Calculated properties

O atom loss from gas-phase VO(OH)₂⁻ to give V(OH)₂⁻ / ωB97M-V//ωB97X-D3(BJ) (remark: not checked against measurements; unsure, as CCSD(T) disagrees; a ground state's spin is unsure; spin-contaminated) / ΔE_diss(0 K) 6.82 eV
O-vacancy defect in an a-In-Zn-O film composition of In:Zn = 1:5 (atomic), N = 150 atoms, sample 1 / DD-PBE0 + transition-state theory with r2SCAN prefactors (remark: a learned potential made the glass; not checked against measurements; corrected for the glass's own relaxation) / log10 of the defect diffusion coefficient in cm²/s for charge state +2 at 100 °C -16.3 / log10 of the defect diffusion coefficient in cm²/s for charge state +2 at 200 °C -13.1 / log10 of the defect diffusion coefficient in cm²/s for charge state +2 at 300 °C -10.9 / log10 of the defect diffusion coefficient in cm²/s for charge state +2 at 400 °C -9.3
gas-phase ligand exchange between SiCl₄ and Al(C₂H₅)₃ to form SiCl₃CH₂CH₃ and Al(C₂H₅)₂Cl / ωB97X-D3(BJ) / entropy of activation at 298 K and 1 bar (singlet pathway, from separated reactants) -195.0 J/(mol K) / zero-point energy of the singlet transition state relative to the separated reactants 8.3 kJ/mol
β-Si3N4(0001) with 6.0 NH2 and 6.0 NH per nm², reaction N-H* + SiMe3(OMe) → N-SiMe3* + MeOH (first ligand exchange), 1.50 nm² cell / r2SCAN+rVV10 / length of the newly formed Si-N bond in the product 1.72 Å